rev-vdW-DF2 gives a 2-atom Pt nanocluster on the Si(100)-(2×1) surface whose dimer atoms are each terminated by one H (lowest-energy configuration found, surface reaction allowed) (remark: the same calculation in r2SCAN+rVV10 missed its lab check; it reacts with the surface, and a lower structure may well be missing; the program warned about an electronic state) a binding energy per atom against free atoms (positive if bound) of 5.28 eV.